Calculations on a F–Pt defect pair (F_i–Pt_Si) in diamond cubic elemental silicon (Fd-3m) (charge 0, C1 but nearly Cs symmetry, local vibrational mode: the only one, mainly a stretch of Si-F) with HSE06 at r²SCAN's lattice yield a harmonic mode frequency ω (64-site supercell, Brillouin zone sampled at one point) of 583 cm⁻¹.